First-principles data

We ran DFT-HSE06 on Sc2Nb2Fe2SiGe3 (Cm) (+1.5% biaxial strain in the (100) plane) and found that its electronic DOS in a window of about ±0.2 eV centered on the Fermi energy is 0.438 states/eV per atom, its strain-induced change in total energy is 6.076 meV atom⁻¹ and its average in-plane stress (σxx + σyy)/2 (tensile > 0) is 4.093 GPa.

We ran revTPSS on Bi2S3 (#56) and found that its calculated band-gap energy is 1.72 eV. In the lab, Bi2S3 (Pnma) shows a band gap of 1.3 eV (298 K).